Q: What does r2SCAN+rVV10 with HSE06 band edges give for Pnma Mg2SiO4(010) on Fm-3m YN(100)?
A: The VBO (film − the substrate) is -3.43 eV and the CBO (film − the substrate) is 2.29 eV.

Task: estimate the r2SCAN+rVV10 with HSE06 band edges result for Bi2O2Te (101) [I4/mmm] with a SiO2 (110) [I-42d] overlayer.
Answer: VBO (film − the substrate) -3.77 eV

Task: estimate the r2SCAN+rVV10 with HSE06 band edges result for SrZn2P2 (0001) [P-3m1] with a GaS (0001) [P6_3/mmc] overlayer.
Answer: VBO (film − the substrate) -1.45 eV and CBO (film − the substrate) -0.62 eV

Q: What does r2SCAN+rVV10 with HSE06 band edges give for TaON (100) [P2_1/c] with a ZrO2 (001) [P4_2/nmc] overlayer?
A: The VBO (film − the substrate) is -1.76 eV and the CBO (film − the substrate) is 0.86 eV.

Task: estimate the r2SCAN+rVV10 with HSE06 band edges result for Al2O3 (100) [C2/m] with a SrZrO3 (100) [Pm-3m] overlayer.
Answer: VBO (film − the substrate) 0.46 eV and CBO (film − the substrate) -1.33 eV

Task: estimate the r2SCAN+rVV10 with HSE06 band edges result for MoTe2 (0001) [P6_3/mmc] with a CsBr (110) [Pm-3m] overlayer.
Answer: VBO (film − the substrate) -1.34 eV and CBO (film − the substrate) 3.02 eV

Task: estimate the r2SCAN+rVV10 with HSE06 band edges result for P (010) [Cmce] with a CdTe (110) [F-43m] overlayer.
Answer: VBO (film − the substrate) -0.93 eV and CBO (film − the substrate) -0.03 eV

Q: What does r2SCAN+rVV10 with HSE06 band edges give for C2/c Nb2O5(001) on F-43m AlAs(110)?
A: The VBO (film − the substrate) is -2.75 eV and the CBO (film − the substrate) is -0.62 eV.

Q: What does r2SCAN+rVV10 with dielectric-dependent hybrid r2SCAN band edges give for CuAlTe2 (103) [I-42d] with an AgInS2 (103) [I-42d] overlayer (remark: not checked against measurements)?
A: The VBO (film − the substrate) is -0.98 eV and the CBO (film − the substrate) is -1.46 eV.

Task: estimate the r2SCAN+rVV10 with HSE06 band edges result for CdTe (111)B [F-43m] with a SiS2 (100) [Ibam] overlayer.
Answer: VBO (film − the substrate) -2.17 eV and CBO (film − the substrate) 0.41 eV

Task: estimate the r2SCAN+rVV10 with HSE06 band edges result for SrZnF4 (112) [I4_1/a] with a Ta3I7 (001) [Cmce] overlayer.
Answer: VBO (film − the substrate) 4.07 eV and CBO (film − the substrate) -2.35 eV

Task: estimate the r2SCAN+rVV10 with HSE06 band edges result for ZnGeN2 (100) [Pna2_1] with a SrCaSn (101) [Pnma] overlayer.
Answer: VBO (film − the substrate) 1.57 eV and CBO (film − the substrate) -1.07 eV

Q: What does r2SCAN+rVV10 with dielectric-dependent hybrid r2SCAN band edges give for AlInP2 (112) [P-4m2] [zincblende (110)] with an InGaAs2 (112) [P-4m2] [zincblende (110)] overlayer (remark: not checked against measurements)?
A: The VBO (film − the substrate) is 0.82 eV and the CBO (film − the substrate) is -0.96 eV.

Task: estimate the HSE06 result for ZnGeP2 (110) [I-42d] with a CuAlS2 (110) [I-42d] overlayer (remark: not checked against measurements).
Answer: VBO (film − the substrate) -0.63 eV and CBO (film − the substrate) 0.63 eV

Task: estimate the HSE06 result for AlGaAs2 (100) [P-4m2] [zincblende (110)] with a ZnSe (110) [F-43m] overlayer (remark: not checked against measurements).
Answer: VBO (film − the substrate) -0.90 eV and CBO (film − the substrate) -0.32 eV

Task: estimate the r2SCAN+rVV10 with HSE06 band edges result for GeAsSe (001) [Pnna] with a CaMoO4 (001) [I4_1/a] overlayer.
Answer: VBO (film − the substrate) -2.25 eV and CBO (film − the substrate) 0.29 eV